Task: estimate the r²SCAN result for Al6AsN5 (Cm).
Answer: calculated density 3.544 g/cc, nearest-neighbor distance averaged over all atoms 1.933 Å, a-axis lattice constant 5.586 Å, lattice parameter b 9.760 Å, c lattice constant 5.566 Å and lattice angle β of the conventional cell 108.6 °

Task: estimate the r2SCAN+rVV10 result for Si2S3 (R-3).
Answer: calculated density 2.487 g/cc, nearest-neighbor distance averaged over all atoms 2.299 Å, a-axis lattice constant 5.805 Å, c lattice constant 20.91 Å and average distance from the Si site to its first coordination shell 2.306 Å